First-principles data

AgC2N3 (Cmcm), +2% uniaxial strain along [001], other dimensions held
functional: TPSSh
calculated E_gap: 3.73 eV

Al6Se5S (P3m1)
functional: LDA
orientationally averaged effective hole mass (harmonic average): 0.455 m_0

La2TaNbN4O2 (Pm)
functional: LAK
remark: doubtful
orientationally averaged effective hole mass (harmonic average): 1.532 m_0

Pt2Ni3CuAl6 (Amm2)
functional: MS-B86bl
calculated E_gap: 0.00 eV

CuHg2GaSe3S (Cm), Cm atomic arrangement with 50% mixed pairs
functional: GGA-PBEsol
calculated E_gap: 0.00 eV

ErOF (R-3m)
functional: LDA (VWN)
magnetization M: 1.00 μB/atom

Mg2YPO6 (R3)
functional: rSCAN
E_f: -2.90 eV per atom

ZrHf2SeS5 (Cm)
functional: HSE12
calculated E_gap: 1.92 eV